Within DFT-r2SCAN, substitutional Cl on Si sites at the (101) twin boundary of MnP-type NiSi (replacing the most tightly squeezed silicon atom, one solute atom for every 1.01 nm²) (remark: not checked against measurements) is found to have a segregation energy relative to a substitutional site in bulk NiSi (negative = favorable segregation) of -0.02 eV.